Crystal; System; Functional; ¹¹B quadrupolar coupling constant C_Q [MHz]; net spin within the atom's Voronoi cell [electrons]
h-BN; missing B atom neighboring Si at the B position, at the measured lattice, charge -1, spin 1/2, about C1 symmetry, nucleus: B with 3 N at 1.40 to 1.47 Å, 1.4 Å from the atom with the most spin; r2SCAN on HSE06 geometries; 3.59; -0.005